Simulation summary

Formula; System; Theory; Remark; Neutral SiF removal energy at frozen geometry [eV]
F-modified Si(100) (1.7 F atoms/nm² added to the clean p(2×2) buckled-dimer surface); recoil ejection of SiF from the surface, 1.18 nm² cell, 0 K, initial velocity along the outward normal given to the whole SiF unit, which is anchored by 3 Si-Si bonds and whose Si sits 1.51 Å below the top atom; r²SCAN+rVV10 on r²SCAN geometries; the same calculation in r2SCAN missed its lab check on differences between elements' cohesive energies; 6.19